{"formula": "zinc-blende GaAs", "sg": "F-43m", "case": "Pd on Ga's site, charge -1, spin 1, about C3v symmetry, nucleus: As with 4 Ga at 2.45 to 2.47 Å, 6.18 Å from the atom with the most spin, mean of 6 alike", "xc": "HSE06", "remark": "the ground state is unsure; sensitive to the k-mesh; the isotropic part lacks core polarization; in a test radical the isotropic part was over 25% off the all-electron value", "smallest-magnitude principal value of the ⁷⁵As hyperfine tensor [MHz]": 14.5, "arsenic-75 hyperfine tensor eigenvalue with the middle absolute value [MHz]": 15.0, "⁷⁵As A-tensor principal value A3 (ordered by increasing magnitude) [MHz]": 32.3}